Computed values

Within DFT (r2SCAN), ReAl [P4/nmm] is found to have an E_f of -0.36 eV/atom.

Within hybrid DFT (HSE06), monoclinic lithium sulfate is found to have an E_f of -1.99 eV/atom. Measurements on Li2SO4 (P21/c) find a formation enthalpy of -343.1 kcal/mol (β).

Y3Co4 [Immm] was studied in DFT (r2SCAN), where its E_f equals -0.10 eV/atom.

Within r2SCAN+rVV10, Th5As4Te [C2/m] is found to have an E_f of -1.53 eV/atom.